Simulation summary

compound; space group; method; density of states within about 0.2 eV of the Fermi level [states/eV per atom]; mean Fermi velocity [10⁵ m/s]
Zr2BC; Amm2; N12; 0.451; 3.914